Crystal & Case & Method & Remark & Impurity segregation energy from substitutional solution in bulk molybdenum, energetically most favourable site (negative if bound) [eV] \\
\hline
Mo(Sc) Σ3 (111)/[1-10] symmetric tilt grain boundary, bcc Mo host with Sc at the boundary & 1 solute atom per 0.69 nm² & r²SCAN & this method missed its lab check & -0.45 \\